DFT results

According to r2SCAN on HSE06 geometries, the (N_i–Ga_Al) defect complex in 2H-AlN (charge +2, spin 1/2, about C1 symmetry, nucleus: N with 1 N at 1.18 Å and 1 Al at 1.94 Å, part of the defect and with the most spin) (remark: in a test radical the isotropic part was over 25% off the all-electron value) has an isotropic ¹⁴N hyperfine coupling a of 31.5 MHz and an axial ¹⁴N hyperfine coupling b (A∥ = a + 2b) of 32.4 MHz.